Calculated properties

formula & space group & theory & remark & result & experiment \\
\hline
baghdadite (Ca$_{3}$ZrSi$_{2}$O$_{9}$) & - & revPBE & - & static dielectric constant 13.8 & static permittivity 10.6 (cuspidine, ceramic, microwave frequency) \\
inverse spinel iron orthotitanate & Imma, orthorhombic & LAK & - & lattice constant a 6.022 Å; lattice constant b 5.955 Å; lattice constant c 8.741 Å & - \\
stibiocolumbite (NbSbO$_{4}$) & - & PBE0 & - & static dielectric constant 78.3 & - \\
ICl & P21/c & BLYP & it relaxed far from the starting structure & lattice constant a 18.924 Å; lattice constant b 10.387 Å; lattice constant c 12.169 Å; cell angle β 99.26 degrees & - \\